Computed values

Compound; Space group; Case; Method; Remark; Result
polar orthorhombic HfO2; Pca21; H_i–Al_Hf, charge +1, spin 1/2, about C1 symmetry, nucleus: H with 1 O at 0.98 Å and 1 Hf at 2.45 Å, part of the defect, 3.33 Å from the atom with the most spin; DD-PBE0 on HSE06 geometries; "a lower, rearranged state exists; the electron may be partly the host's own"; "isotropic ¹H hyperfine coupling a 0.33 MHz; axial ¹H hyperfine coupling b (A∥ = a + 2b) 1.92 MHz; net spin on the atom (in its Voronoi cell) 0.002 electrons"
(CH3)3CNH2* → CH3C(CH2)(CH3)NH2* + H* on Mo(110) already carrying 10.7 × 10¹⁴ F adatoms/cm²; -; 1.12 nm² surface supercell; rev-vdW-DF2; "this method missed its lab check on clean surfaces' barriers; the layer has a lower arrangement that the search missed; the layer rearranges into a higher form than its reference, and a lower one may exist; any barrier to entering the layer is left out"; energy of the transition state relative to the gas-phase reactant -0.66 eV
cubic Y2O3; Ia-3; Vac_Y–Zr_Y, net charge -2, on 6-fold Y (Y–O distance 2.28 Å) and 6-fold Y (Y–O distances 2.25 to 2.33 Å) sites; DFT-r2SCAN; such values missed their lab check, which had only other elements; "initial-state Y 3d binding-energy shift from the perfect crystal (mean over 2 atoms 3.0 Å from the defect's centre) -0.58 eV; initial-state Y 3d binding-energy shift from the perfect crystal (mean over 2 atoms 4.6 Å from the defect's centre) -0.81 eV; initial-state Y 3d binding-energy shift from the perfect crystal (one atom 5.2 Å from the defect's centre) -0.80 eV"
luzonite-type Ga0.75Al0.25As; -; Zn_i center, chemically ordered alloy; DFT-r2SCAN; -; Bader charge of the Zn atom (defect charge +2) 0.64 e